| Compound | Symmetry | Case | measured | Method | Electron affinity χ [eV] |
|---|---|---|---|---|---|
| TiPdSi | F-43m | (110) surface, 10.3 Å film | - | WC | 3.74 |
| (11-20)-oriented PbSb2O6-type CaSb<sub>2</sub>O<sub>6</sub> surface | - | slab thickness = 5.3 Å | - | HSE06@PBE | 5.04 |
| monoclinic ZrO2 | P21/c | (010) surface, 7.9 Å film | ZrO2 (phase not stated): electron affinity = 2.5 eV | revPBE | 1.54 |
| orthorhombic InBr | Cmcm | two-dimensional crystal, 1-layer | - | SCAN | 2.45 |
| MoSe<sub>2</sub> | - | substitutional P on the Se site in a sheet, with 7.14% phosphorus | - | PBE | 5.12 |
| (10-10)-oriented wurtzite AlAs surface | P6<sub>3</sub>mc | slab thickness = 17.4 Å | AlAs (F-43m): electron affinity = 3.5 eV (300 K) | SCAN | 3.75 |
| rock-salt BaTe | Fm-3m | (110) surface, 22.6 Å film | BaTe (cubic, Fm-3m): electron affinity = 1.43 eV (298 K) | r²SCAN | 2.52 |
| (001)-oriented tetragonal AgTcO<sub>4</sub> surface | I4<sub>1</sub>/a | slab thickness = 8.3 Å | - | LDA | 6.10 |